Simulation summary

Q: What does r²SCAN give for CuSeO₃ (cupric selenite) (space group P2₁/m) (remark: doubtful; without LO-TO splitting)?
A: The highest Γ-point phonon frequency is 813 cm^-1.

Q: What does HSE06 give for Ca3GeO5 (space group P-43m)?
A: The calculated band gap Eg is 4.06 eV.

Q: What does PBEsol give for CsRbSn₂O₃ (space group C2)?
A: The effective mass of electrons is 0.96 mₑ.

Task: estimate the HSE06 result for ScRhNiCu (space group F-43m).
Answer: K0 149 GPa